1. CsKF2 (P4/mmm): r²SCAN+D3(BJ) E_form -2.9 eV atom⁻¹